Q: What does PBEsol give for P on Ge's site in diamond-cubic Ge [Fd-3m] (charge +1) (remark: the host's gap nearly or wholly closes in this functional)?
A: The longitudinal force constant ΦL(P–Ge) for the 4 Ge atoms nearest to P is 4.9 eV/Å².